Computed values

According to r²SCAN+rVV10, the (131) surface plane of GaSb2Sm in C2221 has a specific surface energy of 0.8 J/m^2.
At the r²SCAN level, the (110) surface plane of HfO16Sn7 in Immm shows a specific surface energy of 1.5 J/m^2.
According to r²SCAN, the (101) surface plane of NiPtY3 in P21/m (no spin) has a specific surface energy of 1.1 J/m^2.
According to r²SCAN, the (101) surface of KSnO(AsO4) in Pna21 (remark: may be polar) has a specific surface energy of 1.0 J/m^2.
At the r²SCAN level, the (100) surface of LiPd7 in Fm-3m shows a specific surface energy of 1.7 J/m^2.
At the r²SCAN+rVV10 level, the (10-13) surface plane of BaLa3Se4 in P63/mmc shows a specific surface energy of 0.9 J/m^2.
At the r²SCAN+rVV10 level, the (010) surface plane of I5Nd3Se2 in Pnma shows a specific surface energy of 0.2 J/m^2.
At the r²SCAN level, the (20-1) surface plane of Hf2N2Ti in C2/m shows a specific surface energy of 1.8 J/m^2.
At the r²SCAN level, the (010) surface plane of ordered In0.5Ga0.5N in Pna21 shows a specific surface energy of 1.7 J/m^2.
According to r²SCAN, the (001) surface of KBeAsO4 in I-4 (remark: perhaps lowered by a distortion) has a specific surface energy of 0.7 J/m^2.
According to r²SCAN, the (130) surface plane of InTi2Zn2 in Cmmm has a specific surface energy of 1.5 J/m^2.
At the r²SCAN+U+rVV10 level, the (100) surface plane of CuMnO4V in Cmcm shows a specific surface energy of 0.8 J/m^2.
According to vdW-DF3-opt2, the (0001) surface plane of SbTe in P-3m1 has a specific surface energy of 0.2 J/m^2.
According to r²SCAN, the (001) surface plane of Cu3S2TaTe2 in Cmm2 has a specific surface energy of 0.5 J/m^2.
At the r²SCAN+rVV10 level, the (110) surface of Au3(BN4O12)(NO2)4(NO3)12 in P-1 shows a specific surface energy of 0.1 J/m^2.
According to r²SCAN, the (131) surface plane of Sc3Te in Cmcm has a specific surface energy of 1.0 J/m^2.
At the r²SCAN+rVV10 level, the (021) surface of AgSn2Se3 in C2/m shows a specific surface energy of 0.5 J/m^2.
At the r²SCAN level, the (001) surface plane of KLiTe in P4/nmm shows a specific surface energy of 0.2 J/m^2.
According to r²SCAN, the (11-1) surface plane of Na2O3P in C2/m has a specific surface energy of 0.4 J/m^2.
At the r²SCAN+rVV10 level, the (100) surface of Ag4SnSe5 in P-1 (remark: perhaps lowered by a distortion) shows a specific surface energy of 0.4 J/m^2.
At the r²SCAN level, the (10-1) surface plane of Co2Fe8Ga in C2/m shows a specific surface energy of 2.3 J/m^2.
At the r²SCAN+rVV10 level, the (11-2) surface plane of CdCu2GeS3Te in Cm shows a specific surface energy of 0.6 J/m^2.
According to r²SCAN+rVV10, the (102) surface plane of stannite-type CdCu2GeTe4 has a specific surface energy of 0.5 J/m^2.
At the r²SCAN level, the (201) surface of Ti4TaMo in C2/m shows a specific surface energy of 2.2 J/m^2.